At the PET-OMat-S (machine-learned potential) level, HfIr2NiSi4 (space group Pm, no. 6) shows a volume of 15 Å³/atom.
According to rev-vdW-DF2, HfSiTe (space group P4/nmm, no. 129) (remark: doubtful) has a density of states within about 0.2 eV of the Fermi level of 0.226 states/eV per atom.
According to DFT-PBEsol, NaAuB2Te4 (space group I422, no. 97) has a volume of 22 Å³/atom.
At the DFT-PBEsol level, La2FeAlO6 (space group Fm-3m) (remark: doubtful: the run may have ended in a false, metastable or unconverged electronic or spin state) shows a volume of 11 Å³/atom.
At the WC level, MnZn (space group Pm-3m, no. 221) shows a density of states within about 0.2 eV of the Fermi level of 0.504 states/eV per atom, a mean Fermi velocity of 3.092 10⁵ m/s, a spin polarisation near the Fermi level of -56.55 % and a largest spin moment on one atom of 2.768 μB. As measured, Mn0.50Zn0.50 (alloy, β1, CsCl type, Pm-3m) has an ordered moment of 3.4 μB (for Mn, canted, total Mn moment, neutron diffraction).
At the DFT (r2SCAN) level, ordered PbHf0.5Ti0.5O3 (space group Fm-3m, no. 225) shows a lattice constant a of 8.052 Å, a density of 9.373 g/cm³, a mean distance to the nearest neighbour of 2.150 Å, a shortest distance from Pb to its first shell of neighbours of 2.847 Å and a longest distance from Pb to its first shell of neighbours of 2.847 Å.
At the DFT-PBE level, Ba2FeNbO6 (space group P4/mmm) (+1.5% biaxial strain in the (001) plane, other dimensions held) shows a density of states within about 0.2 eV of the Fermi level of 0.233 states/eV per atom, a spin polarisation near the Fermi level of -43.81 % and a largest spin moment on one atom of 3.588 μB.
According to DFT-PBEsol, Y2AlN3 (space group Immm) has a transverse speed of sound in a polycrystal of 4.302 km/s and an elastic Debye temperature of 613.0 K.
According to DFT-PBEsol, an atomically thin sheet of Sr2CuO2I2 (biaxially strained in plane by +1%) has a work function of 6.3 eV.
According to DFT-PBEsol, wurtzite HgTe ((11-20) in-plane biaxial strain of +0.75%) has an energy relative to the unstrained cell of 0.701 meV/atom and a mean in-plane stress, positive in tension of 0.432 GPa.
At the r²SCAN+D3(BJ) level, SrGa4 (space group I4/mmm, no. 139) (remark: doubtful: it includes the strain energy of another functional's geometry) shows a formation energy of -0.5 eV/atom.
At the DFT (LDA) level, AgSbBr4 (space group P3m1, no. 156) shows a calculated band gap of 1.0 eV.